First-principles data

amorphous In-Zn oxide (In:Zn = 5:1), O atom (bonded to 4 In; 2.86 Å from the defect) at an O vacancy (charge +2; the missing O was bonded to 3 In; nearest metals In at 2.0 Å, In at 2.3 Å, In at 2.7 Å, In at 3.2 Å and In at 3.3 Å)
functional: r2SCAN meta-GGA
remark: such values missed their lab check; a learned potential made the glass
nuclear quadrupole coupling constant C_Q of ¹⁷O: -1.54 MHz
η (EFG): 0.36

H-covered Ge(110), reaction SiH4(g) + H* → SiH3* + H2(g) (exchange with a surface group; the molecule's Si atom gives one of its own H atoms to the leaving group, and takes the surface's) at a surface Ge atom, 1.36 nm² cell
functional: r²SCAN+rVV10
transition-state interatomic distance of the Si–Ge bond made in the reaction: 3.81 Å
transition-state interatomic distance of the Si–H bond made in the reaction: 2.82 Å
R(H-H) in the transition-state geometry, new bond: 1.14 Å
R(Si-H) in the transition-state geometry, shorter of the two bonds broken: 1.53 Å
R(Si-H) in the transition-state geometry, longer of the two bonds broken: 1.65 Å
d(Ge–H) at the TS (bond cleaved): 1.55 Å

AlHI* dissociation to AlH* + I* on the (110) face of the γ phase of TiAl, Al-terminated
functional: r²SCAN+rVV10//rev-vdW-DF2
remark: the same calculation in rev-vdW-DF2 missed its lab check; the slab's lower magnetic state isn't used
energy barrier for the surface reaction from the adsorbed initial state: 0.20 eV

polar orthorhombic (Pca21) ZrO2 with Sn on 25% of the cation sites, stress-free, one quasi-random Zr24Sn8O64 cell
functional: DFT (PBEsol)
remark: not checked against measurements
a: 5.310 Å
lattice parameter b: 5.038 Å
lattice constant c: 5.089 Å

unsupported 2-cation-layer slab model of the (11-20) surface of α-Al2O3 (corundum, R-3c), pristine surface, indexed using lattice parameters 4.8, 4.8 and 13.0 Å
functional: r²SCAN+rVV10
remark: not checked against measurements; it may have no barrier to the lower form; only metastable
average bond distance in metal layer 1 counting inward from the surface (mean of top and bottom): 1.855 Å

HfSiO4 in I4_1/amd, no. 141, phosphorus-hydrogen pair (P(Si)–H(i)), charge 0, Cs symmetry, local vibrational mode: the 3rd highest of 6, a bend or wag of H across its bond to P
functional: r2SCAN meta-GGA
remark: may lie within the host's longitudinal optical band
vibrational frequency in the harmonic approximation: 1131 cm-1

amorphous HfO2 bearing 6.7 OH groups per square nanometer, C atom (bonded to 3 H and Ga; one of 3 alike) of intact adsorbed GaMe3, adsorbed at an areal density of 0.84/nm²
functional: r²SCAN ΔSCF on r²SCAN+rVV10 geometries
remark: its lab check passed, but had no case like this; one small patch, and a learned potential made the glass
C 1s binding energy (referenced to the vacuum level of the adsorbate-free surface, calibrated to one measured line): 287.47 eV

SnH2 + Cl⁻ channel of DEA to gaseous SnH2Cl
functional: PBE0-D3(BJ)//ωB97X-D3(BJ)
remark: not checked against measurements
Eth (thermochemical, 0 K): -0.59 eV

Ta3B4 in Immm, r2SCAN structure, axes a < b < c
functional: r2SCAN meta-GGA
ρ₀λ product along a (constant mean free path approximation): 8.86 ×10⁻¹⁶ Ω m²
b-axis ρ₀λ figure of merit in the constant-mean-free-path approximation: 11.0 ×10⁻¹⁶ Ω m²
ρ₀λ product along c (constant mean free path approximation): 12.7 ×10⁻¹⁶ Ω m²
resistivity scaling figure of merit ρλ (constant-λ approximation, from orientation-averaged σ): 10.6 ×10⁻¹⁶ Ω m²

densified glassy SiO2, reaction Si-O + H2O → Si-OH + H-O of one molecule with one Si-O bond, mean from a sample of 3 typical bonds
functional: r²SCAN+rVV10
remark: barely checked against measurements; the glass is a bond-switching model; probably about 0.2 eV too low, to judge by coupled cluster on molecules; at some sites the attacked bond doesn't fully break
ETS (vs. free gas + empty glass): 1.57 eV

CuAl2 in I4/mcm, no. 140, iron diffusion by exchange with a vacancy, on the Al sublattice, in a pair with one Al vacancy
functional: PBEsol on r²SCAN geometries
remark: the same calculation in r2SCAN missed its lab check; an upper bound; a lower path may be missing
Ea for diffusion at constant cv: 0.78 eV

the gas-phase dissociative ionization e⁻ + ZrF4(OH2) → ZrF4⁺ + H2O + 2 e⁻
functional: r²SCAN-D4//ωB97X-D3(BJ)
remark: not checked against measurements
Eth (thermochemical, 0 K): 14.16 eV

c-In2O3, indium-site vacancy (V(In)), charge 0, spin 1/2, on the In site with 6 O at a mean 2.19 Å, about C2 symmetry, nucleus: In with 5 O at 2.09 to 2.19 Å, 2.51 Å from the atom with the most spin, mean of 2 alike
functional: HSE06 hybrid DFT
remark: the isotropic part lacks core polarization
Fermi contact hyperfine parameter a of ¹¹⁵In: -29.0 MHz
b(¹¹⁵In) (A∥ = a + 2b): 0.59 MHz

first intermediate in the aqueous cleavage of the Si-N bond of Si(NH2)2F-NH2 (a cluster model of silicon nitride) by water, 3 further explicit waters, in pure water, associative path; at this point: adduct
functional: B3LYP-D4/C-PCM
Si–N distance to the leaving group: 1.750 Å
interatomic distance between Si and O in the new bond: 2.079 Å
angle θ between the newly formed bond and the bond to the leaving group (LG): 84 deg

cyclo[C(CH2CH3)CH2CH2CH2CH2] adsorbed on the Ni-terminated (100) surface of δ-Ni2Si (lattice axes b < a < c)
functional: optB88-vdW//rev-vdW-DF2
remark: the same calculation in rev-vdW-DF2 missed its lab check
E_f (vs. CH4(g), H2(g)): 4.44 eV

4H-SiC in P6_3mc, no. 186, germanium-oxygen pair (Ge(Si)–O(C)), 4H phase, +2 charge state, C_3v configuration
functional: r2SCAN meta-GGA
average O–Si bond length over 3 bonds to the defect O: 1.939 Å
total magnetic moment (spin contribution): 0 μB

clean (110) surface of RuAl, surface Ru atom (bonded to H, 6 Al and 4 Ru, and to C of the adsorbate; 0.1 Å above the adsorbate-free surface's top heavy atom) beside reacted SiMe3Cl (split into C2H6Si (on Ru), CH3 (on Ru) and Cl (on Al and Ru)), adsorbed at an areal density of 1.00/nm²
functional: r²SCAN on r²SCAN+rVV10 geometries
remark: other products may be lower
ground-state partial charge on Ru from Bader analysis: -1.65 e
Bader charge on Ru in the core-hole state, including the charge of the hole: -1.51 e

wurtzite-type GaN with strontium substituted on 12.5% and titanium on 12.5% of the cation sites, fully relaxed, single Ga36Sr6Ti6N48 SQS
functional: HSE06 hybrid DFT
remark: the same calculation in r2SCAN+rVV10 missed its lab check
electronic dielectric constant in the basal plane: 5.59
ε∞ parallel to c: 5.72

beta-Si3N4, oxygen-oxygen pair (O(i)–O(i)), lowest-energy configuration for each charge state
functional: HSE06 hybrid DFT
remark: not checked against measurements
charge-state transition level (-/2-) referenced to the VBM: 2.48 eV
pressure coefficient of the (-1/-2) transition level relative to the valence band maximum: -1 meV/GPa
pressure coefficient of the depth of the (-1/-2) charge transition level below the conduction band edge: 14 meV/GPa

zinc-blende AlAs in F-43m, K on Al's site
functional: r2SCAN meta-GGA
unpaired-electron count n_unp at a net charge of +1: 1
unpaired-electron count n_unp at a net charge of 0: 0.0
unpaired-electron count n_unp at a net charge of -1: 1
unpaired-electron count n_unp at a net charge of -2: 0.0
local magnetic moment on the K atom in charge state +1, within its PAW sphere: 0.02 μB

the gas-phase reaction Ir(allyl)(cod) + H2 → IrH(cod) + propene, cod: 1,5-cyclooctadiene
functional: r²SCAN-D4//PBE0-D3(BJ)
remark: not checked against measurements
ΔH_rxn at 298 K: 124.2 kJ mol⁻¹

amorphous In-Ga-Zn oxide (In:Ga:Zn = 3:1:2), O atom (bonded to 2 In and 1 Ga at 1.86 to 2.15 Å), defect-free, quenched sample 5
functional: r2SCAN meta-GGA
remark: such values missed their lab check; a learned potential made the glass
nuclear quadrupole coupling constant C_Q of ¹⁷O: 5.62 MHz
η (EFG): 0.63

SiHBr3(ads) → SiBr3(ads) + H(ads) on hexagonal MoSi2(10-11) (Si termination)
functional: RPBE//rev-vdW-DF2
remark: DFT didn't follow the whole path; the reactant is unbound in this method, so this means little
energy barrier for the surface reaction from the adsorbed initial state: 0.55 eV

B2 PdAl in Pm-3m, no. 221, (110) surface orientation, [001] transport direction, no grain boundaries, purely diffuse surface scattering
functional: r²SCAN + a Boltzmann size-effect model
remark: not checked against measurements; its bulk resistivity comes from a calculation that missed its lab check
ρ(295 K) of a square wire, w = h = 5 nm: 24.4 uOhm cm
ρ(295 K) of a square wire, w = h = 10 nm: 16.5 uOhm cm
ρ(295 K) of a square wire, w = h = 20 nm: 12.1 uOhm cm